Computed values

Calculations on CaNiGe (P4/nmm, #129) with DFT-PBEsol yield a volume per atom of 18.7 Å^3/atom.

With DFT-r2SCAN, we obtain for Cs2Ac2SeS3 (Pm) an average distance from S to its 3 nearest neighbors of 3.027 Å and an average distance from Se to its 3 nearest neighbors of 3.134 Å.

With PET-MAD-S 1.6 (machine-learned potential), we obtain for MoNAs (Cmc2$_{1}$, #36) (remark: without LO-TO splitting) a highest phonon wavenumber at q = 0 (without LO–TO splitting) of 620 cm^-1.

With MS0, we obtain for K$_{5}$RbOTe$_{2}$ (I4mm, #107) a conduction-band effective mass of 0.36 m_e.

With DFT-PBEsol, we obtain for CGe$_{12}$Si$_{3}$ (P3m1, #156) a density of states N(E) averaged over approximately E$_{F}$ ± 0.4 eV of 0.085 states/eV per atom.

Calculations on AgZn$_{2}$Al (I$\bar{4}$m2, #119) with DFT-PBEsol yield a density of states N(E) averaged over approximately E$_{F}$ ± 0.2 eV of 0.313 states/eV per atom, an average electron speed at the Fermi level of 11.57 10⁵ m/s, a Hill-averaged shear modulus G$_{H}$ of 8.86 GPa, an isotropic Young's modulus in the Voigt–Reuss–Hill (VRH) scheme of 25.77 GPa, a C$_{11}$ of 134.5 GPa and a C$_{12}$ of 79.87 GPa.

With PBEsol+U, we obtain for WZrO$_{4}$ (Imm2, #44) a density of states N(E) averaged over approximately E$_{F}$ ± 0.2 eV of 0.639 states/eV per atom.

Calculations on Ta2Ni (Fmmm) with DFT-PBEsol yield a lowest optical-branch frequency at the BZ center (negative for an imaginary mode) of 89.11 cm^-1.